{"formula": "orthorhombic intermetallic Sr3Pd2Bi3(041) slab", "sg": "Cmcm", "xc": "r²SCAN", "workfunction [eV]": 3.03}
{"formula": "orthorhombic intermetallic LiMg2Ag2(041) slab", "sg": "Cmcm", "xc": "r²SCAN", "workfunction [eV]": 3.29}